Calculated properties

Formula; Symmetry; Case; Theory; Remark; ΔE_f [eV]
AlPSiS; -; neutral sulfur antisite on the phosphorus site in a sheet, 48-atom supercell, referenced to the pure elements; PET-OMat-S (machine-learned potential); -; -0.19
WCoLaNaO6; P21/m, monoclinic; neutral missing sodium atom, 40-atom supercell, referenced to the pure elements; PBEsol; -; 2.28
BaAu3Si; I4mm; neutral Au vacancy (9-fold site), 25-atom cell, from the pure elements; PBEsol; -; 0.91
Sn2RhHf6; P-62m, hexagonal; neutral missing tin atom, 27-atom supercell, referenced to the pure elements; PET-OMat-S (machine-learned potential); -; 2.98
Sn4Pt3; R-3m, rhombohedral; neutral missing platinum atom (next to 1 Pt and 7 Sn), 28-atom simulation cell, Sn-rich chemical potentials; PET-MAD-S 1.6 (machine-learned potential); -; 0.59
Cd4SSe2Te; Amm2, orthorhombic; neutral tellurium interstitial, 32-atom supercell, referenced to the pure elements; HSE06; -; 1.76
Ga4Al2P3Sb3; P3m1; neutral Al vacancy (next to 3 P and 1 Sb), 36-atom cell, from the pure elements; PBEsol; doubtful; 2.65
AlTi3N2 MAX phase; -; neutral missing nitrogen atom, 48-atom supercell, referenced to the pure elements; PBEsol; -; 3.82
VTi3Ge4Si4; C2, monoclinic; neutral missing germanium atom (next to 3 Ge, 2 Si, 2 Ti and 3 V), 36-atom supercell, referenced to the pure elements; MACE-MPA-0 (machine-learned potential); -; 1.29
AlZn2Ca5; Fmmm, orthorhombic; neutral missing aluminum atom, 32-atom supercell, referenced to the pure elements; optB88-vdW; doubtful: it includes the strain energy of another functional's geometry; 1.62
double perovskite WCdBa2O6; -; neutral missing oxygen atom, 30-atom supercell, referenced to the pure elements; r2SCAN; -; 4.64
ZnCdMgS3; Cm, monoclinic; neutral magnesium antisite on the cadmium site, 36-atom supercell, referenced to the pure elements; r2SCAN+rVV10; -; -1.70
Mo2TaTi; P4mm, tetragonal; neutral hydrogen interstitial, 32-atom supercell, referenced to the pure elements; PBEsol; -; -0.59
Hf3Rh2NiGa2Al; Cm; neutral N interstitial, 27-atom cell, from the pure elements; r2SCAN+SOC; doubtful: it includes the strain energy of another functional's geometry; -0.88
InNb4SiC2; P-6m2, hexagonal; neutral niobium interstitial, 32-atom supercell, referenced to the pure elements; optB88-vdW; doubtful: it includes the strain energy of another functional's geometry; 2.20
La4B2N5; C2/m, monoclinic; neutral nitrogen interstitial, 33-atom supercell, referenced to the pure elements; rSCAN; doubtful: it includes the strain energy of another functional's geometry; 0.40
ZnPdLa2; P21/m, monoclinic; neutral missing palladium atom, 32-atom supercell, referenced to the pure elements; PET-OMat-S (machine-learned potential); -; 2.19
Rh2Mo; Cmcm, orthorhombic; neutral oxygen interstitial, 36-atom simulation cell, Rh-rich chemical potentials; PBEsol; -; 0.50
TaHf4VC6; P1, triclinic; neutral vanadium antisite on the hafnium site (site 3 of 4), 36-atom supercell, referenced to the pure elements; PET-OMAD-S (machine-learned potential); -; 1.65
W3TaS4Se4; Pmm2, orthorhombic; neutral selenium antisite on the sulfur site (next to 1 Ta and 2 W), 24-atom supercell, referenced to the pure elements; r2SCAN+D3(BJ); -; 0.55
Sr2ScPt4Zn3; P-4m2; neutral Zn-on-Sc antisite, 40-atom cell, from the pure elements; MACE-MPA-0 (machine-learned potential); -; 0.83
Tl5Te2Br; I4/mcm; neutral Te-on-Br antisite, 32-atom cell, from the pure elements; TM; doubtful: it includes the strain energy of another functional's geometry; 1.49
HgNaSe; C2/m, monoclinic; neutral xenon interstitial, 24-atom supercell, referenced to the pure elements; r2SCAN+D3(BJ); doubtful: it includes the strain energy of another functional's geometry; 1.23
Ca3LaPt8; P1; neutral Pt vacancy (site 4 of 4), 36-atom cell, from the pure elements; MACE-MPA-0 (machine-learned potential); -; 2.23